Simulation summary

formula, space group, theory, result, lab value
chalcopyrite LiInS2, -, HSE, calculated smallest direct gap 3.27 eV, LiInS2 (Pna21): band gap = 3.54 eV (single crystal)
Ba5Nb2O9, I4/mmm, HSE, mean atomic volume 16.6 Å^3/atom, -